Sc2Hf10Ga4C7Br in R-3m; r²SCAN; volume 16 Å³/atom